DFT results

Mg3ZnO4 (space group C2/m) was studied in PBEsol, where its shortest distance from O to its first shell of neighbours equals 2.095 Å and its longest distance from O to its first shell of neighbours equals 2.140 Å.